Calculated properties

With r2SCAN+rVV10, we obtain for a surface Al atom (bonded to 3 O, and to Cl of the adsorbate; 0.4 Å above the adsorbate-free surface's top heavy atom) beside the adsorbed product of the step BCl3 → BCl2* + Cl* on clean α-Al2O3(0001) (adsorbed at an areal density of 0.73/nm²) (remark: the product may have lower forms) a distance from Al to its nearest bonded O neighbour of 1.67 Å, a largest bond length d(Al–O) of 1.84 Å and an Al–Cl bond length to the adsorbate of 2.40 Å.
With RPBE//r2SCAN+rVV10, we obtain for the reaction Ge-H* + AlCl3 → Ge-AlCl2* + HCl (ligand exchange on a hydrogen-ended surface) on Ge(100)-(2×1) with H-Ge-Ge-H surface dimers (in-plane supercell area 1.28 nm²) (remark: not checked against measurements; a higher saddle may lie on the way; other bonds change too) an energy barrier measured from the adsorbed state of 1.27 eV, a transition-state energy relative to the separated reactants of 1.31 eV, a reverse activation energy from the adsorbed products of 0.51 eV and an overall energy barrier including desorption (largest rise from any state to a later one) of 1.31 eV.
With r2SCAN, we obtain for an O atom (bonded to 3 Ga at 1.80 to 1.95 Å) in gallium zinc oxide (amorphous, 5 Ga per 1 Zn) (defect-free, melt-quenched sample 7) (remark: such values missed their lab check; a learned potential made the glass) an oxygen-17 quadrupolar coupling C_Q of 5.23 MHz and an electric-field-gradient (EFG) asymmetry η of 0.17.
With ωB97M-V//ωB97X-D3(BJ), we obtain for an intermediate in the gas-phase formation of Ta(CH3)2F3 and Al(CH3)2F from Ta(CH3)F4 and Al(CH3)3 via ligand exchange (singlet state, after bond formation but before bond cleavage) (remark: not checked against measurements) an enthalpy minus the summed enthalpies of the isolated reactants, all at 298 K of -86.6 kJ/mol.
With HISS, we obtain for a Ga vacancy near the SiO2/GaN(1-100) interface (0.6 Å into the GaN from interface 2, at a site bonded to 3 N + 1 O, Fermi level at the VBM of GaN, against α-Ga) (remark: one site in one model; includes a wider rearrangement of the stack; the carrier is trapped on other atoms nearby; not converged with the cell's size; a hybrid's energy for a metal is a doubtful reference; not checked against measurements) a defect formation energy E_f for q = +2 of 2.04 eV and a defect formation energy E_f for q = +1 of 3.06 eV.
With HSE06-D3(BJ)//r2SCAN+rVV10, we obtain for the reaction SiH2Cl* → SiH2* + Cl* (decomposition of an adsorbed fragment; the group's Cl moves to a surface Si atom that is three or more bonds from its site, and its Si atom bonds to a surface Si atom that is two bonds from its site) at the two atoms of one dimer (Si-SiH2Cl and Si-Cl) on otherwise clean Si0.5Ge0.5(001)-2×1, strained to the lattice of Si (−2.0%) (2.36 nm² cell) (remark: r2SCAN+rVV10 missed its lab check on barriers; a state with two lone dangling bonds may have a lower, spin-polarized form; one random arrangement of the alloy; the reference surface relaxed to a lower form) an activation energy of 0.60 eV and a reverse barrier of 1.05 eV.
With r2SCAN+rVV10, we obtain for a 6-cation-layer (01-11) free-standing slab of La2O3 in the hexagonal P-3m1 phase (2×1 slab supercell, top and bottom each binding 3 HF per 55 Å² cell, (hkl) in the 3.9 × 3.9 × 6.1 Å setting) (remark: the same calculation in HSE06 missed its lab check; sensitive to the arrangement of H; the k-mesh can miss a band edge) an ionisation energy I from bulk E_v (mean of top and bottom faces) of 5.75 eV.
With r2SCAN, we obtain for niobium diffusion via vacancies in AlSc (Pm-3m, No. 221) (on the Sc sublattice, in a pair with one Sc vacancy) a Bader charge on Nb in the most stable configuration of -0.26 e, a μ(Nb) in the lowest-energy state of 0 μ_B, a ground-state relaxation volume of -17.0 Å3, a minimum Nb-Al distance in the ground state of 2.83 Å and a minimum Nb-Sc distance in the ground state of 3.26 Å.
With r2SCAN with HSE06 band edges, we obtain for the point defect Rh_La in rhombohedral AlLaO3 (remark: a charge may not be stable; a further charge may be stable) a lowest charge state that is stable of -3 e.
Calculations on gaseous AlFI (name: fluoroiodoaluminium) with binary-encounter-Bethe (BEB) theory on G0W0 levels//ωB97X-D3(BJ) (remark: not checked against measurements) yield a ⟨σ_ion v⟩ for Maxwellian electrons at kT_e = 2 eV of 4.7e-16 m³/s, a ⟨σ_ion v⟩ for Maxwellian electrons at kT_e = 3 eV of 3.3e-15 m³/s, a ⟨σ_ion v⟩ for Maxwellian electrons at kT_e = 5 eV of 1.8e-14 m³/s and a ⟨σ_ion v⟩ for Maxwellian electrons at kT_e = 10 eV of 8.1e-14 m³/s.
With DD-r2SCAN, we obtain for Zn_Cu–V_O in Cu2O (Pn-3m, No. 224) (lowest-energy configuration for each charge state) (remark: not checked against measurements) an isotropic elastic dipole in charge state +1 with the Fermi level at the VBM (positive for lattice expansion) of -13.3 eV.
Calculations on the point defect Cr_Ta in TaC (Fm-3m, No. 225) with r2SCAN yield a net Bader charge of chromium of 1.39 e, an atomic magnetic moment of chromium of 2.39 μ_B and a minimum Cr-C distance of 2.20 Å.
With HSE06, we obtain for the point defect Ti_W in 2H-WS2 (P63/mmc, No. 194) (spin magnetic moments of 0 and 1 μB in charge states 0 and -1, respectively) (remark: such values missed their lab check) a reorganization energy in charge state 0, from the optimized geometry of charge state -1 of 0.01 eV, a HR factor, q = 0, starting at the q = -1 geometry of 0.32, an effective phonon energy at charge 0, 0/-1 configuration coordinate of 23 meV, a reorganization energy in charge state -1, from the optimized geometry of charge state 0 of 0.01 eV, a HR factor, q = -1, starting at the q = 0 geometry of 0.33 and an effective phonon energy at charge -1, 0/-1 configuration coordinate of 23 meV.
Calculations on Li_Al–Ti_Al in AlN (charge +1, spin 1, about C1 symmetry, nucleus: Li with 4 N at 1.91 to 2.28 Å, part of the defect, 2.16 Å from the atom with the most spin) with HSE06 (remark: the ground state is unsure) yield a smallest-magnitude principal component of the ⁷Li HFC tensor of -0.58 MHz, an intermediate-magnitude principal value of the ⁷Li hyperfine tensor of -2.23 MHz and a largest-magnitude principal component of the ⁷Li HFC tensor of -6.41 MHz.
Calculations on vanadium diffusion via vacancies in AlIr (Pm-3m, No. 221) (on the Al sublattice, in a pair with one Al vacancy) with optB86b-vdW on r2SCAN geometries (remark: the same calculation in r2SCAN missed its lab check) yield a diffusion activation energy at constant vacancy concentration of 3.17 eV.
With PBEsol ΔSCF on r2SCAN+rVV10 geometries, we obtain for an Al atom (in AlCl2; bonded to 2 Cl, and to 2 O of the surface) of the adsorbed product of the step O-H* + AlCl3 → O-AlCl2* + HCl on hydroxylated wurtzite ZnO(10-10) with 3.0 on-top OH, 3.0 μ-OH and 3.0 H2O per square nanometre (adsorbed at an areal density of 0.75/nm²) (remark: not checked against measurements; the product may have lower forms) an Al 2p3/2 core-level shift with respect to Al bound to 3 Cl atoms in gaseous AlCl3 of -3.47 eV.